When a freestanding (111)-oriented Hf0.5Zr0.5O2 thin film 5 cation layers thick, cut from the ferroelectric orthorhombic Pca2_1 phase (polar axis: c, ordering: alternate Hf/Zr planes, positive face: F⁻ added, negative face: O → F, count on each face: 2 per 45 Å² cell) is calculated with r²SCAN+rVV10 (remark: not checked against measurements), the electron potential energy in vacuum outside the positive polar surface minus that outside the negative one is 0.10 eV and the Δ(E_vac − E_VBM) relative to the bare film (bulk VBM, mean of the two faces) is -0.75 eV.